[B2GP-PLYP-D3(BJ)//ωB97X-D3(BJ)] formation of the ScF⁺/F⁻ ion pair in electron collisions with free ScF2 molecules (remark: not checked against measurements): thermodynamic energy threshold E_thr at 0 K = 9.71 eV
[ωB97M-V//ωB97X-D3(BJ)] gas-phase dissociative ionization e⁻ + WF5(OEt) → WF4(OEt) + F⁺ + 2 e⁻ (remark: not checked against measurements): thermodynamic energy threshold E_thr at 0 K = 22.29 eV
[B2GP-PLYP-D3(BJ)//ωB97X-D3(BJ)] the gas-phase ion-pair formation e⁻ + AlH(OSiMe3) → AlH⁺ + OSiMe3⁻ + e⁻ (remark: not checked against measurements): thermodynamic energy threshold E_thr at 0 K = 9.56 eV
[B2GP-PLYP-D3(BJ)//ωB97X-D3(BJ)] the gas-phase ion-pair formation e⁻ + GeH2(NMe3) → GeH(NMe3)⁺ + H⁻ + e⁻ (remark: not checked against measurements): thermodynamic energy threshold E_thr at 0 K = 8.34 eV
[PBE0-D3(BJ)//ωB97X-D3(BJ)] gas-phase dissociative attachment (e + TeH(SH) → SH + TeH⁻) (remark: not checked against measurements): thermodynamic energy threshold E_thr at 0 K = 0.18 eV
[B2GP-PLYP-D3(BJ)//ωB97X-D3(BJ)] the gas-phase dissociative electron attachment e⁻ + TiCl4(SMe2) → TiCl3(SMe2)⁻ + Cl (remark: not checked against measurements): thermodynamic energy threshold E_thr at 0 K = 1.89 eV
[CCSD(T)//ωB97X-D3(BJ)] gas-phase ion-pair formation e⁻ + AsH(tBu) → AsH⁻ + tBu⁺ + e⁻ (remark: not checked against measurements): thermodynamic energy threshold E_thr at 0 K = 8.00 eV
[PBE0-D3(BJ)//ωB97X-D3(BJ)] gas-phase dissociative ionization e⁻ + MoCpMe2 → MoMe2⁺ + Cp + 2 e⁻ (remark: not checked against measurements; a ground state's spin is unsure): thermodynamic energy threshold E_thr at 0 K = 10.59 eV
[ωB97M-V//ωB97X-D3(BJ)] gas-phase dissociative electron attachment e⁻ + Sn(hmds) → Sn⁻ + hmds, hmds: bis(trimethylsilyl)amido (remark: not checked against measurements): thermodynamic energy threshold E_thr at 0 K = 2.10 eV
[CCSD(T)//ωB97X-D3(BJ)] the gas-phase dissociative ionization e⁻ + GeFBr3 → GeBr3⁺ + F + 2 e⁻ (remark: not checked against measurements): thermodynamic energy threshold E_thr at 0 K = 13.12 eV
[ωB97M-V//ωB97X-D3(BJ)] gas-phase dissociative electron attachment e⁻ + BMe2(SiCl3) → BMe(SiCl3) + CH3⁻ (remark: not checked against measurements): thermodynamic energy threshold E_thr at 0 K = 4.37 eV
[B2GP-PLYP-D3(BJ)//ωB97X-D3(BJ)] dissociative ionization of gaseous C2F3I into CFICF + F⁺ + 2 e⁻ by electron impact, parent molecule: trifluoroiodoethylene (remark: this method's mean absolute error is over its lab check's limit): thermodynamic energy threshold E_thr at 0 K = 22.69 eV
[PBE0-D3(BJ)//ωB97X-D3(BJ)] gas-phase dissociative electron attachment e⁻ + SiMe → Si + CH3⁻ (remark: not checked against measurements): thermodynamic energy threshold E_thr at 0 K = 3.04 eV
[B2GP-PLYP-D3(BJ)//ωB97X-D3(BJ)] reaction Cu(N2)(g) + e⁻ → Cu⁻(g) + N2(g) (remark: not checked against measurements): thermodynamic energy threshold E_thr at 0 K = -1.05 eV
[CCSD(T)//ωB97X-D3(BJ)] gas-phase dissociative ionization e⁻ + AlEtCl → AlEt⁺ + Cl + 2 e⁻ (remark: not checked against measurements): thermodynamic energy threshold E_thr at 0 K = 11.17 eV
[PBE0-D3(BJ)//ωB97X-D3(BJ)] gas-phase dissociative attachment (e + BH2(NH3) → NH3 + BH2⁻) (remark: not checked against measurements; a ground state's spin is unsure): thermodynamic energy threshold E_thr at 0 K = 1.04 eV
[ωB97M-V//ωB97X-D3(BJ)] production of OH⁻ plus GeH(OH) by dissociative attachment of a free electron to vapor-phase GeH(OH)2 (remark: not checked against measurements): thermodynamic energy threshold E_thr at 0 K = 0.97 eV
[r²SCAN-D4//ωB97X-D3(BJ)] production of SiH3O⁻ plus SiH2 by dissociative attachment of a free electron to vapor-phase SiH2(OSiH3) (remark: not checked against measurements): thermodynamic energy threshold E_thr at 0 K = 1.53 eV
[CCSD(T)//ωB97X-D3(BJ)] gas-phase negative ion formation via e⁻ + SnCl3(OH) → SnCl2(OH) + Cl⁻ (remark: not checked against measurements): thermodynamic energy threshold E_thr at 0 K = 0.12 eV
[CCSD(T)//ωB97X-D3(BJ)] gas-phase dissociative ionization e⁻ + Si(nPr)(OMe) → Si(nPr) + OCH3⁺ (rearranged) + 2 e⁻ (remark: not checked against measurements): thermodynamic energy threshold E_thr at 0 K = 11.87 eV
[PBE0-D3(BJ)//ωB97X-D3(BJ)] the gas-phase dissociative ionization e⁻ + Fe(CO)4(OH2) → Fe(CO)3(OH2) + CO⁺ + 2 e⁻ (remark: not checked against measurements; the double hybrid and the other functionals disagree): thermodynamic energy threshold E_thr at 0 K = 14.95 eV
[CCSD(T)//ωB97X-D3(BJ)] the gas-phase dissociative electron attachment e⁻ + CoH2F → CoHF + H⁻ (remark: not checked against measurements; some of this molecule's thresholds have a large triples correction; a ground state's spin is unsure; a species has a lower, rearranged form): thermodynamic energy threshold E_thr at 0 K = 0.21 eV
[B2GP-PLYP-D3(BJ)//ωB97X-D3(BJ)] the gas-phase dissociative ionization e⁻ + Mo(O)HCl → MoOCl⁺ + H + 2 e⁻ (remark: not checked against measurements): thermodynamic energy threshold E_thr at 0 K = 11.09 eV
[B2GP-PLYP-D3(BJ)//ωB97X-D3(BJ)] gas-phase ion-pair formation e⁻ + Sc(MeCp)2 → Sc(MeCp)⁺ + MeCp⁻ + e⁻ (remark: not checked against measurements): thermodynamic energy threshold E_thr at 0 K = 8.32 eV